DFT results

With LDA, we obtain for WMoSi4 (Cmmm) (+3% biaxial strain in the (100) plane) (remark: without LO-TO splitting) a highest zone-center phonon of 401 cm⁻¹.
Calculations on IrCu6Al (#166) (-3% isotropic strain within the (0001) plane) with LAK yield a theoretical band gap of 0.00 eV.